First-principles data

Crystal; Space group; Functional; Remark; Enthalpy of mixing ΔH_mix from the P42/mnm end members TiO₂ and HfO₂ [meV atom⁻¹]
tetragonal ordered Hf₀.₅Ti₀.₅O₂; I4₁md, no. 109; LAK; doubtful: it includes the strain energy of another functional's geometry; 19.37